Simulation summary

[PBEsol] Na2TlInBr4 [Imma]: total energy with respect to the P2/m configuration with 46% unlike-atom pairs = 1.596 meV/atom